AlCl3 adsorption complex on clean Cu(111), intact molecule, surface coverage 1.14 nm^-2; r2SCAN+rVV10 (remark: this method missed its lab check); ΔE_ads relative to ½ Al2Cl6(g): -0.90 eV
F_ad on Mo3Si(110) (Si termination), F areal density 1.5 nm⁻², minimum-energy site; rev-vdW-DF2 (remark: this method missed its lab check on pure metals); adsorption energy (F taken from gaseous HF minus ½ H2, negative if exothermic): -1.16 eV
atomic sulfur adsorbed on the Al–Ni-terminated (110) surface of NiAl, S areal density 1.4 nm⁻², minimum-energy site; BEEF-vdW on rescaled rev-vdW-DF2 geometries (remark: the same calculation in rev-vdW-DF2 missed its lab check on pure metals); ΔE_ads for H2S(g) + * → S* + H2(g) (negative if exothermic): -1.52 eV
atomic Cl on the Si-terminated CoSi2(111) surface, 2.0 Cl atoms/nm², most stable site; BEEF-vdW on rescaled rev-vdW-DF2 geometries (remark: the same calculation in rev-vdW-DF2 missed its lab check on pure metals; the thin clean slab is slightly more stable with its upper planes slid); adsorption energy (Cl taken from gaseous HCl minus ½ H2, negative if exothermic): -0.94 eV